Simulation summary

amorphous InGaZnO4 (cooled at 270 K/ps), O atom (bonded to 1 In, 1 Ga and 2 Zn; 2.71 Å from the defect) at an O vacancy (charge 0; the missing O was bonded to 1 In, 1 Ga and 2 Zn; nearest metals Ga at 1.7 Å, In at 1.8 Å, Zn at 2.5 Å, Zn at 2.6 Å and Ga at 3.4 Å)
functional: r2SCAN
remark: such values missed their lab check; a learned potential made the glass; the sign means little, as η is near 1
quadrupole coupling C_Q of ¹⁷O: 2.27 MHz
field-gradient asymmetry η: 0.91